Experimentally, GaN (P63mc) has a Debye temperature of 600 K (wurtzite). DFT-PBE gives wurtzite gallium nitride (P63mc, hexagonal) a θ_D from the mean sound velocity of 609.9 K.
Experiment gives Ni (Fm-3m) a Debye temperature of 472 K (resistivity). MACE-MPA-0 (machine-learned potential) gives hcp nickel a θ_D from the mean sound velocity of 460.0 K.
When Ti (P63/mmc) is measured, the Debye temperature is 430 K (approximate). LAK gives titanium (Ti) (Fm-3m, cubic) a θ_D from the mean sound velocity of 402.8 K.
PET-OMat-S (machine-learned potential) gives In2GaSb3 (Imm2, orthorhombic) a θ_D from the mean sound velocity of 193.8 K.
DFT-r2SCAN predicts that GaAl2P2Sb (P3m1, trigonal) has a θ_D from the mean sound velocity of 402.4 K.
DFT-PBEsol gives Au3La (P4/mmm, tetragonal) a θ_D from the mean sound velocity of 141.4 K.
DFT-PBEsol gives zinc silicon nitride (ZnSiN2) (R3m, rhombohedral) a θ_D from the mean sound velocity of 666.7 K.
GFN1-xTB (tight binding) predicts that Cu4Cl3Br (P3m1, trigonal) has a θ_D from the mean sound velocity of 205.4 K.
DFT-PBE gives WHfSi2 (P-6m2, hexagonal) a θ_D from the mean sound velocity of 349.3 K.
DFT-PBE predicts that SnNbGe2 (P-4m2, tetragonal) has a θ_D from the mean sound velocity of 115.4 K.
PET-MAD-S 1.6 (machine-learned potential) gives Ga6PAs2Sb3 (Pm, monoclinic) a θ_D from the mean sound velocity of 296.3 K.
MACE-MPA-0 (machine-learned potential) gives MgZn4O5 (P63mc, hexagonal) a θ_D from the mean sound velocity of 420.8 K.
PBEsol+D3 predicts that Mg2SeTe (Pmn21, orthorhombic) has a θ_D from the mean sound velocity of 200.3 K.
PET-MAD-S 1.6 (machine-learned potential) gives Ga4Al3As7 (R3m, rhombohedral) a θ_D from the mean sound velocity of 343.9 K.
DFT-PBE predicts that Al2AsP (R-3m, rhombohedral) has a θ_D from the mean sound velocity of 454.0 K.
DFT-PBEsol predicts that MgHg2ZnTe4 (Pmm2, orthorhombic) has a θ_D from the mean sound velocity of 160.7 K.
DFT-PBEsol gives CuAu-type InGaP2 a θ_D from the mean sound velocity of 350.5 K.
DFT-PBE gives CdZnSSe (Pmm2, orthorhombic) a θ_D from the mean sound velocity of 242.3 K.
In the lab, NbC (Fm-3m) shows a Debye temperature of 761 K (calorimetric, per gram-atom of alloy, low-temperature heat capacity). DFT-PBE predicts that NbC (P63/mmc) has a θ_D from the mean sound velocity of 619.2 K.
r²SCAN+rVV10 gives molybdomenite (lead selenite) a θ_D from the mean sound velocity of 235.7 K.
PET-OMat-S (machine-learned potential) predicts that nickel germanide (NiGe) (P63/mmc, hexagonal) has a θ_D from the mean sound velocity of 267.5 K.
revPBE predicts that SrFI (P63/mmc, hexagonal) has a θ_D from the mean sound velocity of 216.2 K.
PET-OMat-S (machine-learned potential) gives In3GaSb4 (Cm, monoclinic) a θ_D from the mean sound velocity of 186.4 K.
PET-MAD-S 1.6 (machine-learned potential) predicts that GaAl2As3 (I-4m2) has a θ_D from the mean sound velocity of 358.1 K.
Experiment gives Fe (Im-3m) a Debye temperature of 467 K (α, bcc). DFT-PBE gives alpha-iron a θ_D from the mean sound velocity of 480.8 K.
DFT-PBEsol predicts that W3Nb3PtAg (Pmmm) has a θ_D from the mean sound velocity of 271.7 K.
DFT-PBE predicts that CoNiAl2 (Fm-3m, cubic) has a θ_D from the mean sound velocity of 523.4 K.
PET-OMAD-S+D3(BJ) (machine-learned potential) predicts that In2Ga4P5As (Cm, monoclinic) has a θ_D from the mean sound velocity of 331.3 K.
DFT-PBE gives SrPbTi2O6 (Pmm2) a θ_D from the mean sound velocity of 352.9 K.
GFN1-xTB (tight binding) gives In3Ga2N4As (Imm2, orthorhombic) a θ_D from the mean sound velocity of 243.3 K.
DFT-PBEsol predicts that HfTaC2 (P-4m2, tetragonal) has a θ_D from the mean sound velocity of 346.9 K.
MACE-MPA-0 (machine-learned potential) gives Sn3C2Ge (Imm2) a θ_D from the mean sound velocity of 290.3 K.